Simulation summary

Within HSE06+D3(BJ), Li2TaNbO6 in R3 (remark: doubtful: it includes the strain energy of another functional's geometry) is found to have an energy of mixing from LiTaO3 and LiNbO3 in the R3c structure of 2.073 meV/atom.